At the r²SCAN+rVV10 level, polar orthorhombic (Pca21) Hf0.5Zr0.5O2 with Sc on 12.5% of the cation sites and compensating vacancies on 3.12% of the O sites ((001) film at -2% biaxial strain, one quasi-random Hf14Zr14Sc4O62 cell, single domain, axis 1 the long one and 3 along the polarization as counted from fluorite) (remark: not checked against measurements; the polar phase is strongly distorted) shows an elastic stiffness constant C11 of 388 GPa, an elastic stiffness constant C22 of 433 GPa, an elastic stiffness constant C33 of 444 GPa, an elastic stiffness constant C23 of 162 GPa, an elastic stiffness constant C13 of 117 GPa and an elastic stiffness constant C12 of 194 GPa.
At the DFT-r2SCAN level, the tantalum interstitial (Ta_i) in wurtzite AlN (P63mc) (in the lowest form on its migration path) (remark: not checked against measurements) shows a relaxation volume for q = +2, E_F at the VBM of 21.0 Å3 and a relaxation volume for q = +2, E_F at the CBM of 34.5 Å3.
At the DFT (LDA) level, Sr-doped monoclinic HfO2 (P21/c) with Sr on 6.25% of cation sites and charge-compensating vacancies on 3.12% of O sites (clamped to the polar phase's (111) plane at +2% biaxial strain, in its own lowest orientation, one quasi-random Hf30Sr2O62 cell) (remark: not checked against measurements) shows a shortest pseudocubic lattice parameter of 4.935 Å, an intermediate axis length of the pseudocubic unit cell of 5.092 Å and a longest cell edge in the pseudocubic setting of 5.262 Å.
According to DD-r²SCAN, the titanium interstitial (Ti_i) in β-Si3N4 (P63/m) (net spin 1 μB at charge -1 and 0 μB at charge -2) (remark: one charge is never the lowest (negative U); a lower electronic state was found; such barriers missed their lab check, and real ones can be far lower) has a ΔE_b for electron capture, q = -1 (classical, from potential energy curves along the configuration coordinate) of 0.06 eV and a nonradiative electron capture barrier in the Marcus approximation, charge state -1 before capture of 0.03 eV.
At the transition-state theory on rev-vdW-DF2//r²SCAN+rVV10 level, tetrakis(dimethylamido)molybdenum adsorbed on amorphous SiO2 with 4.1 OH per 100 Å² of surface (1.45 nm² cell) (remark: not checked against measurements; one patch of a glass that a learned potential made; the slab has a lower form) shows an Arrhenius activation energy E_a,des for desorption of the intact molecule, T = 250 °C of 1.20 eV, a log10 k_des (k_des in s⁻¹) for desorption of the intact molecule at 150 °C of 5.4, a log10 k_des (k_des in s⁻¹) for desorption of the intact molecule at 250 °C of 8.1, a log10 k_des (k_des in s⁻¹) for desorption of the intact molecule at 350 °C of 10.0 and a log10 k_des (k_des in s⁻¹) for desorption of the intact molecule at 450 °C of 11.3.
According to ωB97M-V//ωB97X-D3(BJ), gaseous SnCp2 (name: bis(cyclopentadienyl)tin) has a C 2p component of the MO emptied upon vertical ionization of 98 % and a r_rms of the orbital vacated on vertical ionisation of 2.8 Å.
According to DFT-r2SCAN, an O atom (bonded to 2 Ga and 1 Zn; 3.31 Å from the defect) at an O vacancy (charge 0; the missing O was bonded to 2 In and 1 Ga; nearest metals In at 1.6 Å, Ga at 1.9 Å, In at 2.0 Å, Ga at 3.2 Å and Ga at 3.2 Å) in amorphous In-Ga-Zn oxide (In:Ga:Zn = 1:3:2) (remark: such values missed their lab check; a learned potential made the glass) has a ¹⁷O NMR quadrupolar coupling parameter C_Q of -4.24 MHz and a quadrupolar asymmetry parameter η_Q of 0.49.
According to RPBE, the Σ13 (320)[001] symmetric tilt grain boundary in rock-salt ZrN (remark: not checked against measurements) has a grain boundary energy per unit area of 1.817 J/m².
According to PBE0-D3(BJ), the gas-phase reaction VCl3(NEt2) → VCl3 + NEt2 (remark: not checked against measurements) has a bond-breaking enthalpy at 298 K of 256.2 kJ/mol and a reaction entropy change at 298 K, 1 bar of 186 J/(mol K).
At the a mean-field microkinetic model on rev-vdW-DF2 (worse than guessing on published processes) level, thermal ALD of Mo on Mo(110) from Mo(C6H6)2, then chd (doses: 10 Pa for 2 s then 100 Pa for 10 s, with 5 s purges, chd: 1,3-cyclohexadiene) (remark: this model missed its lab check; the model has no sink for the precursor's carbon, so any that stays limits growth; self-limited growth, with solid MoC favoured; growth that counts as self-limited may still rise with the dose) shows a net GPC (Mo, 200 °C) of 16 atoms/nm².
According to r²SCAN on r²SCAN+rVV10 geometries, a surface N atom (bonded to 5 Ti, and to Si of the adsorbate; 0.1 Å above the adsorbate-free surface's top heavy atom) beside intact adsorbed SiH2Cl2 on clean (100) surface of TiN (coverage 0.86 per nm²) (remark: at best metastable, as a reacted form is lower) has a ground-state Bader charge of N of -2.06 e and a QTAIM charge of N in the presence of the core hole, including the hole's charge of -1.65 e.
At the DFT-r2SCAN level, an O vacancy near the interface of amorphous Al2O3 on amorphous SiO2 (6.1 Å into the amorphous SiO2 from interface 1, total charge 0, reaction: among the atoms of Si-Si + H2, a step that breaks H-H and forms Si-H and Si-H) (remark: one path at one site in one model; may include a change elsewhere in the stack; not checked against measurements) shows a formation energy of the initial state from the neutral site and gas-phase H2 of -0.04 eV and an energy of the final state with respect to the neutral site plus free H2 of -2.99 eV.
At the r²SCAN-D4//ωB97X-D3(BJ) level, dissociative electron attachment to gas-phase GeCl(OH) yielding Cl⁻ and Ge(OH) (remark: not checked against measurements) shows a 0 K thermochemical threshold energy of 0.76 eV.
According to HSE06-D3//r²SCAN+rVV10, amorphous HfO2 bearing 6.7 OH per nm², with adsorbed HBr (coverage 0.84 per nm², reacted: split into Br (unbound) and H (on O), 1 Br-H bond opened) (remark: not checked against measurements; one small patch, and a learned potential made the glass; other products may be lower) has an energy of reactive adsorption from the gas phase, negative for exothermic adsorption of -1.57 eV.
According to r²SCAN+rVV10//rev-vdW-DF2, the surface reaction MoI(ads) → Mo(ads) + I(ads) on Si-terminated t-MoSi2(112), t = tetragonal (remark: this method puts whole depositions too far uphill) has a reaction energy E_rxn, non-interacting separate adsorbates of 0.76 eV.
At the harmonic transition-state theory on rev-vdW-DF2 level, the reaction TaH2(Cp)* → TaH(Cp)* + H* on Si-terminated TaSi2(10-12) (remark: this method missed its lab check on barriers) shows a log10 of the backward rate constant in site⁻¹ s⁻¹ at 300 °C and unit coverages of 9.6.
According to r²SCAN on HSE06 geometries, the vacancy–vacancy complex (VO–VHf) in ZrHfO4 (Pc) (polar orthorhombic phase, Hf and Zr in alternate (001) planes, charge -3, spin 1/2, on the O site with 2 Hf and 1 Zr at a mean 2.11 Å, about C1 symmetry, nucleus: Zr with 6 O at 2.02 to 2.28 Å, with the most spin) has a N↑ − N↓ in the atom's Voronoi cell of 0.384 electrons.
According to r²SCAN+rVV10, the reaction Co(acac)2* → Co vacancy + Co(acac)2(g) at a top Co atom (originally bonded to 5 Cl) on (10-14) surface of CoCl2 (1.49 nm² cell) (remark: not checked against measurements; another spin state is close in energy) has an energy to desorb the etch product of 1.90 eV.
According to DFT-r2SCAN, an In atom (with a share of the trapped electrons; neighbours O at 2.11, 2.17 and 2.30 Å; nearest metal In at 2.82 Å; 3.38 Å from the defect) at interstitial H (charge -1; as a hydroxyl; nearest metals Zn at 2.2 Å, In at 2.5 Å, In at 2.7 Å, Ga at 3.3 Å and Ga at 3.3 Å) in amorphous indium gallium zinc oxide with an atomic ratio of In:Ga:Zn = 3:1:2 (remark: such values missed their lab check, which had only other elements; a learned potential made the glass; the structure isn't a minimum in HSE06; it may ionize in a larger cell; metals trap two of the electrons, and in HSE06 such forms are almost never as stable as charge +1; includes a lasting rearrangement of the glass) has a QCC C_Q for In-115 of 331 MHz and a quadrupolar asymmetry parameter η_Q of 0.81.
At the RPBE//PBE0-D3(BJ) level, the gas-phase reaction Al(CH3CH(CH2)CH3)2(acac) → Al(CH3CH(CH2)CH3)(acac)(CH3) + CH3CHCH2 (acac: acetylacetonate) (remark: the same calculation in ωB97M-V missed its lab check on main-group barriers) shows an activation enthalpy at 298 K (one step) of 224.3 kJ/mol.
According to ωB97X-D3(BJ), gaseous Fe(C2H4)(CO)3⁻ (doublet, anion of: tricarbonyl(ethylene)iron) has a zero-point energy correction of 2.112 eV.
According to scalar-relativistic Hartree-Fock, a pair of neutral Cu and Os atoms in vacuum (lowest electronic state found, relative to the separate atoms) (remark: not checked against measurements; lacks spin-orbit coupling, which matters here) has an interaction energy at a separation of 1.6 Å of 11.81 eV, an interaction energy at a separation of 1.8 Å of 5.289 eV, an interaction energy at a separation of 2 Å of 2.112 eV and an interaction energy at a separation of 2.2 Å of 0.771 eV.
At the r²SCAN+rVV10 level, the reaction HfCl4 → HfCl3* + Cl* (dissociative adsorption) on bare RuO2(110) (1.18 nm² cell) (remark: r2SCAN+rVV10's magnetism here may be an artefact) shows a ΔZPE‡ (transition state minus adsorbed state) of -0.02 eV, a zero-point correction to E_TS, with the separated reactants as the zero of energy of 0.02 eV, a zero-point vibrational contribution to ΔE_ads in the pre-reaction state of 0.04 eV and a zero-point energy correction to the reaction energy from the separated reactants to the product of 0.03 eV.
According to r²SCAN-D4//ωB97X-D3(BJ), gaseous BCl2(OH) (name: dichloro(hydroxy)borane) (remark: not checked against measurements; the ion is at best metastable) has an adiabatic electron affinity (EA_a) of -0.10 eV and an anion vertical detachment energy of 1.30 eV.